Calculated properties

amorphous InGaZnO4 (cooled at 270 K/ps), In atom (bonded to 5 O and 1 H; to 5 O without the defect; 2.24 Å from the defect) at interstitial H (charge -1; as H on metal; nearest metals Ga at 1.6 Å, Ga at 2.2 Å, In at 2.2 Å, Ga at 2.8 Å and Zn at 3.0 Å) / LAK on r²SCAN geometries (remark: such values missed their lab check, which had only other elements; a learned potential made the glass; usually not the lowest form at this charge) / quadrupole coupling C_Q of ¹¹⁵In: -233 MHz